DFT results

Compound & Symmetry & Case & Functional & Result & measured \\
\hline
Na6SbBi & P-6m2 & +2% uniaxial strain along [0001], other dimensions held & PBEsol & lowest zone-center optical phonon frequency (negative if imaginary) 39.73 cm-1 & - \\
rock-salt thallium monobromide & No. 225 & [001] axis strained uniaxially by +1.2% & PBEsol & lowest zone-center optical phonon frequency (negative if imaginary) 51.27 cm-1; mean high-frequency relative permittivity 5.310 & unstrained TlBr (Pm-3m): electronic permittivity = 5.4 (square of refractive index) \\